Calculated properties

At the r2SCAN+rVV10 level, the reaction Si(nPr)(OMe)3 → Si(nPr)(OMe)2* + OMe* (opening one of the surface's Si-Si bonds; Si(nPr)(OMe)3 = trimethoxy(propyl)silane) on H/Si(100)-(2×1) at one H per dimer atom (1.18 nm² cell) (remark: this method missed its lab check on barriers) shows a reaction barrier from the adsorbed state of 1.66 eV and a transition-state energy referenced to the reactants at infinite separation of 1.18 eV.